Calculated properties

B4 Ga1 P4 Sb1 (Imm2, No. 44) by DFT (LDA) → E_f -0.13 eV/atom
Ge3Si (P-6m2) by DFT-r2SCAN (remark: without LO-TO splitting) → highest optical phonon frequency at Γ 460 cm⁻¹
ordered PbSe0.8Te0.2 (R-3m, No. 166), biaxial ε∥ = +1%, (0001) plane by SevenNet-0 (machine-learned potential) → atomic volume 31.4 A^3/atom
ordered Na2S0.5Se0.5 (R-3m, No. 166) by PET-OMAD-S (machine-learned potential) → atomic volume 24.5 A^3/atom
Al2 Cd1 O6 Sn1 (P-3m1, No. 164) by r2SCAN+rVV10 (remark: doubtful: it includes the strain energy of another functional's geometry) → E_f -2.34 eV/atom
P2 Sc1 Ta1 (I4_1/amd, No. 141) by DFT-PBEsol → E_f -1.08 eV/atom
Ni1 Pd1 Sn4 (P4/mmm, No. 123) by DFT-r2SCAN → atomic volume 21.5 A^3/atom
Cd3 Mg3 Se2 Te4 (P3m1, No. 156), biaxial ε∥ = +1%, (0001) plane by DFT (LDA) → atomic volume 31.3 A^3/atom